compound, system, method, remark, segregation energy from its most stable site in bulk Ru (negative if bound) (most stable site) [eV]
Al at the (21-31) twin boundary in hcp Ru, 1.07 solute atoms per nm², DFT (r2SCAN), this method missed its lab check, -0.59